Crystal	Symmetry	Case	Method	Remark	Result
tetragonal Rb2HgSnSe4	No. 121	-	r²SCAN+rVV10	-	calculated electronic band gap 1.94 eV
WMnB2	Amm2	-	r²SCAN	-	shear elastic modulus 199 GPa; Young's modulus of elasticity 482 GPa
orthorhombic InSbTe3	No. 36	-	r²SCAN+rVV10	-	V/N 35.2 Å³ per atom
orthorhombic LiNd4AgO8	No. 65	-	r²SCAN	4f moments left out	total magnetic moment per atom 0.00 μB per atom
monoclinic Dy2VO5	No. 14	-	r²SCAN+U with independent particles and r²SCAN+U's gap, where absorption reaches 1 per μm	-	photon energy at α = 1 × 10⁴ cm⁻¹ 1.60 eV
Zn2Ti3O8	P4332	-	HSE06	-	total magnetic moment per atom 0.00 μB per atom
tetragonal BeCdSi2As4	No. 82	-	r²SCAN	-	V/N 21.4 Å³ per atom
hexagonal Ta3AlC2	No. 194	(10-10) surface	r²SCAN	-	electron work function 3.87 eV
cubic scandium fluoride	No. 221	-	HSE06 with independent particles	-	Abbe number from the HSE06 band structure 77.5; electronic dielectric constant ε∞ (HSE06, IPA) 1.97; α at 193 nm based on the HSE06 electronic structure 0 per μm
tetragonal LiZn2InTe4	No. 121	-	r²SCAN+rVV10	-	V/N 30.1 Å³ per atom
L12 ScIr3	No. 221	-	the Boltzmann equation for a metal (on r²SCAN's electron-phonon coupling, with PBEsol's spin-orbit correction)	-	electron mean free path λ at 300 K (r2SCAN, with any SOC correction) 3.2 nm; intrinsic (phonon-limited) resistivity ρe-ph at T = 300 K (r²SCAN plus SOC correction, if any) 27.49 μΩ cm; r2SCAN resistivity of a square wire of width 8 nm at 300 K, including any spin-orbit correction 36.8 μΩ cm; electron Drude lifetime τD at T = 300 K from r2SCAN, with spin–orbit correction if any 5.8 fs; ρ_max/ρ_min over directions (r2SCAN, SOC-corrected where applicable) 1.00; minimum over directions of the phonon-limited resistivity ρ at 300 K (r2SCAN, with SOC correction if any) 27.49 μΩ cm
PrLuO3 perovskite	-	-	r²SCANh	-	static dielectric constant κ 24.8